heavily doped SiGe (F-43m) with 1.56% substitution of Si by Bi ([Bi] = 3.7×10²⁰ cm⁻³), chemically ordered alloy, periodic neutral impurities, r2SCAN lattice of the undoped host, spin-orbit coupling neglected by r²SCAN (remark: not checked against measurements) -> Fermi level above the conduction band edge (undoped host with as many electrons in rigid bands) 0.150 eV, density of states at the Fermi level (undoped host with as many electrons in rigid bands) 3.7e+21 per eV per cm³
heavily tellurium-doped 3C-SiC (F-43m, doping concentration 3.0×10²¹ cm⁻³, 6.25% Si-site substitution), periodic dopants in the neutral charge state, lattice vectors of the r2SCAN-relaxed undoped host, spin-orbit effects omitted by HSE06 on r2SCAN geometries (remark: not checked against measurements) -> Fermi level above the conduction band edge (undoped host with as many electrons in jellium) 1.521 eV
SnO2 (P42/mnm) with W on 2.08% of the Sn sites (5.7×10²⁰ cm⁻³), periodic array of neutral dopants, at the undoped r2SCAN lattice, no spin-orbit coupling by LAK on r2SCAN geometries (remark: not checked against measurements) -> Fermi level above the conduction band edge (undoped host with as many electrons in rigid bands) 0.861 eV, density of states at the Fermi level (undoped host with as many electrons in rigid bands) 1.2e+21 per eV per cm³
bulk SnO2 (P42/mnm) in which Ta substitutes for 6.25 mol% of the Sn (dopant density 1.7×10²¹ cm⁻³), periodic dopants in the neutral charge state, lattice vectors of the r2SCAN-relaxed undoped host, spin-orbit effects omitted by r²SCAN (remark: not checked against measurements; the Fermi level is uncertain) -> Fermi level above the conduction band edge 1.426 eV